DFT results

HSE06 hybrid DFT gives the (101) surface of Zr2Ni2Sb (P4/mbm) (9.6 Å film) a density of states within about 0.2 eV of the Fermi level of 0.435 states/eV per atom.
DFT (PBEsol) predicts that the (100) surface of ScTiN (Pnma) (8.0 Å film) (remark: doubtful: the cells may differ in a second way, such as a distortion that only some of them made, so their differences needn't come from the stated change) has a surface energy of 1.92 J/m2.
In experiments on undoped ZnS (2H, P63mc), the band gap is 3.91 eV (2 K, gap at Gamma). HSE06 hybrid DFT predicts that Cr substituting for Zn (Cr_{Zn}) in wurtzite ZnS (P6₃mc) (with 25% chromium) has a calculated widest gap near the Fermi level of 0.272 eV, a calculated gap between filled and empty levels of 0.000 eV, a net spin moment of the cell of 4 μB and a largest spin moment on one atom of 3.714 μB.
DFT (PBEsol) predicts that In1 O6 Sc3 (Cm) has an electron effective mass of 0.62 m_e.